Task: estimate the HSE06 result for Mo2AlRh (Cmmm).
Answer: formation energy -0.2 eV/atom

Task: estimate the PBEsol result for CsAgS (P-6m2).
Answer: formation energy -0.7 eV/atom

Q: What does optB88-vdW give for Ti2FeIr2PtAl2 (P-4m2) (remark: doubtful: it includes the strain energy of another functional's geometry)?
A: The formation energy is -0.9 eV/atom.

Q: What does PBEsol give for LiTaOsGe (F-43m)?
A: The formation energy is -0.4 eV/atom.

Task: estimate the HSE06 result for ZnGa7 (Fm-3m).
Answer: formation energy 0.1 eV/atom

Q: What does MS0 give for In3SbAs2 (I-4m2)?
A: The formation energy is -0.2 eV/atom.

Task: estimate the PBEsol+D3(BJ) result for BeZn3S2Se2 (Amm2) (remark: doubtful: it includes the strain energy of another functional's geometry).
Answer: formation energy -0.8 eV/atom

Task: estimate the r2SCAN result for Zr2RuHg (P4/mmm).
Answer: formation energy -0.4 eV/atom

Task: estimate the HSE06 result for HfSiC2 (R3m) (remark: doubtful: it includes the strain energy of another functional's geometry).
Answer: formation energy -0.1 eV/atom

Task: estimate the rev-vdW-DF2 result for Li3Cl2At (Imm2).
Answer: formation energy -1.7 eV/atom

Q: What does HSE06 give for ZrTaSi (P4/nmm)?
A: The formation energy is -0.8 eV/atom.

Task: estimate the HSE06 result for BaAg2SiTe3Se (Cm).
Answer: formation energy -0.7 eV/atom

Q: What does PBEsol give for Na2In3Br2Cl3 (Cm)?
A: The formation energy is -1.1 eV/atom.

Task: estimate the LDA result for CuHg2GaTe4 (I-42m) (remark: doubtful: it includes the strain energy of another functional's geometry).
Answer: formation energy -0.2 eV/atom

Task: estimate the PBEsol result for MgHg4S3Te2 (R3m).
Answer: formation energy -0.3 eV/atom

Q: What does LDA give for Ir3PtSn8 (Pm-3m) (remark: doubtful: it includes the strain energy of another functional's geometry)?
A: The formation energy is -0.4 eV/atom.

Task: estimate the r2SCAN+D3(BJ)-ATM result for Zn2GeSiP4 (I-4).
Answer: formation energy -0.3 eV/atom

Task: estimate the r2SCAN+rVV10 result for Cs2Ga2Bi2O (C2/m).
Answer: formation energy -0.8 eV/atom

Task: estimate the PET-OMAD-S (machine-learned potential) result for Sr2InSi (Amm2).
Answer: formation energy -0.4 eV/atom

Q: What does PBEsol give for Be4SeTe3 (P-4m2)?
A: The formation energy is -0.4 eV/atom.

Q: What does PET-OMat-S (machine-learned potential) give for RhPt3Zn4 (P4/mmm)?
A: The formation energy is -0.5 eV/atom.

Q: What does LDA give for Sn2Bi2TeS4 (Cm)?
A: The formation energy is -0.3 eV/atom.

Q: What does MS-B86bl give for MgHg2O3 (P3m1)?
A: The formation energy is -0.8 eV/atom.

Q: What does MS1 give for LaMg2Cu2 (I4/mmm) (remark: doubtful: the cell isn't fully relaxed)?
A: The formation energy is -0.2 eV/atom.

Q: What does PBEsol give for LuScAl2O6 (R3)?
A: The formation energy is -3.3 eV/atom.

Q: What does r2SCAN give for CsAuC2 (P4/mmm)?
A: The formation energy is 0.1 eV/atom.

Q: What does LDA give for MoPt2Co (P4/mmm)?
A: The formation energy is -0.2 eV/atom.

Q: What does LDA give for Cd3Zn4Se7 (R3m)?
A: The formation energy is -0.6 eV/atom.

Q: What does mBEEF give for AgSbSe2S (Cmc21)?
A: The formation energy is 0.0 eV/atom.

Q: What does r2SCAN-L give for Ti2Cu2Si2AsP (P4mm)?
A: The formation energy is -0.5 eV/atom.

Q: What does PBEsol give for Al8Sb5As3 (R3)?
A: The formation energy is -0.1 eV/atom.

Q: What does rVV10 give for Sn3TeS3Se2 (Cm)?
A: The formation energy is -0.3 eV/atom.